DFT results

DFT-r2SCAN gives ZrIrAl (Amm2) a formation energy of -0.90 eV/atom.